Calculated properties

TaAlBa2O6 (No. 225) by r²SCAN => bulk modulus 179 GPa
Na5KH4F2 (No. 8) by SevenNet-0 (machine-learned potential) => transverse speed of sound in a polycrystal 2.598 km/s, elastic Debye temperature 351.8 K
XeF2 (No. 139), 6 GPa by LDA => volume 16 Å³/atom
Ba2Zn2SiSn (No. 187) by PET-MAD-S 1.6 (machine-learned potential) (remark: without LO-TO splitting) => highest zone-center phonon frequency 211 cm-1
IrPSe (No. 31) by r²SCAN-L => hole mass (harmonic mean over directions) 0.373 m_e
PdCu4Au (No. 216) by r²SCAN (remark: without LO-TO splitting) => highest zone-center phonon frequency 356 cm-1
Ba3Sc4O9 (R-3), +4.5% biaxial strain in the (11-20) plane, other dimensions held by GGA-PBEsol (remark: without LO-TO splitting) => highest zone-center phonon frequency 633 cm-1
Y2ZrInN (P4/mmm) by GGA-PBEsol => phonon-limited resistivity at 300 K 41 μΩ cm